Calculated properties

With DFT-r2SCAN, we obtain for a pair made of substitutional P and a F interstitial (P_Ge–F_i) in Ge (trigonal C_3v center with net charge 0, cell parameters taken from experiment) (remark: the cell may be too small) a shortest F–Ge bond length at the defect (64-site supercell, single k-point) of 2.050 angstrom, a P–Ge separation averaged over 3 neighbours of the defect's phosphorus atom (64-site supercell, single-k-point sampling) of 2.408 angstrom and a total spin moment m_spin of 0 μB.